Computed values

[PET-MAD-S 1.6 (machine-learned potential)] Nb₅Se₂ (I4/mmm), two-dimensional structure, 1 layer (remark: doubtful: it includes the strain energy of another functional's geometry): ΔEf = -0.5 eV atom⁻¹
[r2SCAN+SOC] ScInS₂ (P6₃/mmc) (remark: doubtful: it includes the strain energy of another functional's geometry): ΔEf = -1.5 eV atom⁻¹
[SCAN] HfZr₅O₆ (P6̄2m) (remark: doubtful: it includes the strain energy of another functional's geometry): ΔEf = -3.0 eV atom⁻¹
[DFT-r2SCAN] MgGeN₂ (I4̄2d): ΔEf = -0.7 eV atom⁻¹
[vdW-DF2] SrAu₂SiSe₄ (I222) (remark: doubtful: it includes the strain energy of another functional's geometry): ΔEf = -0.7 eV atom⁻¹
[DFT-HSE06] Ga₅Sb₃Se₃ (Pmm2): ΔEf = -0.4 eV atom⁻¹
[DFT-HSE06] RuRh2Ga3 (P4/mmm) (remark: doubtful: it includes the strain energy of another functional's geometry): ΔEf = -0.8 eV atom⁻¹
[DFT-r2SCAN] HgZn₂S₂Se (P3m1): ΔEf = -0.7 eV atom⁻¹
[DFT-r2SCAN] ordered ZrSe₀.₂₅S₀.₇₅ (C2): ΔEf = -1.8 eV atom⁻¹
[DFT (LDA)] Na₂HfI₆ (R3̄), two-dimensional structure, 1 layer (remark: doubtful: it includes the strain energy of another functional's geometry): ΔEf = -1.4 eV atom⁻¹
[DFT-PBEsol] Sr₃Au₄Cu₂ (C2/m): ΔEf = -0.5 eV atom⁻¹
[PET-OMAD-S (machine-learned potential)] HfTi₂Al₄ (I4/mmm): ΔEf = -0.4 eV atom⁻¹
[rev-vdW-DF2] Pt2GeBi (Pbcm) (remark: doubtful: it includes the strain energy of another functional's geometry): ΔEf = -0.2 eV atom⁻¹
[DFT-PBEsol] Mn₂Ni₁₂InGa (I4/mmm): ΔEf = -0.1 eV atom⁻¹
[PET-OMat-S (machine-learned potential)] Zn₃S₂Te (P3m1): ΔEf = -0.6 eV atom⁻¹
[DFT-r2SCAN] Pt₅In₂Ga (Pbam): ΔEf = -0.5 eV atom⁻¹
[DFT (LDA)] CsS3 (P-1) (remark: doubtful: it includes the strain energy of another functional's geometry): ΔEf = -0.7 eV atom⁻¹
[MACE-MPA-0+D3(BJ) (machine-learned potential)] Ga₆P₅Sb (Cm): ΔEf = -0.2 eV atom⁻¹
[DFT-HSE06] TaWMo₂ (P4/mmm) (remark: doubtful: it includes the strain energy of another functional's geometry): ΔEf = -0.2 eV atom⁻¹
[optB88-vdW] La₄Ru₄SnGeSi₂ (I4mm) (remark: doubtful: it includes the strain energy of another functional's geometry): ΔEf = -0.6 eV atom⁻¹
[DFT-PBEsol] BiSb5Te8 (Immm): ΔEf = -0.1 eV atom⁻¹
[MACE-MPA-0 (machine-learned potential)] Ti₃Se (Cmcm): ΔEf = -0.6 eV atom⁻¹
[DFT-PBEsol] Pd₃CuZn (Cmcm): ΔEf = -0.3 eV atom⁻¹
[DFT-HSE06] Pd3Ag2Sn (P2/m) (remark: doubtful: it includes the strain energy of another functional's geometry): ΔEf = -0.4 eV atom⁻¹
[r2SCAN+rVV10] ordered CSi₀.₅Ge₂.₅ (Pm) (remark: doubtful: it includes the strain energy of another functional's geometry): ΔEf = 0.4 eV atom⁻¹
[BLYP] La₃RuIn (P6₃/mmc) (remark: doubtful: it includes the strain energy of another functional's geometry): ΔEf = -0.4 eV atom⁻¹
[DFT-PBEsol] TiMo₃N₄ (P6₃/mmc): ΔEf = -0.9 eV atom⁻¹
[MACE-MPA-0+D3(BJ) (machine-learned potential)] GaAl₂P₃ (C222₁): ΔEf = -0.5 eV atom⁻¹
[SevenNet-0+D3(BJ) (machine-learned potential)] RhSeI (P21/m) (remark: doubtful: it relaxed to a cell whose proportions differ from the given one's by over 8%): ΔEf = -0.5 eV atom⁻¹
[MACE-MPA-0 (machine-learned potential)] Ba₃SrLa₂O₆ (C2): ΔEf = -2.8 eV atom⁻¹
[PET-OMat-S (machine-learned potential)] Y6Co3PdAu2C3 (C2/m): ΔEf = -0.6 eV atom⁻¹
[DFT-HSE06] Mo₃MnGa₂C₂ (P3m1) (remark: doubtful: it includes the strain energy of another functional's geometry): ΔEf = -0.1 eV atom⁻¹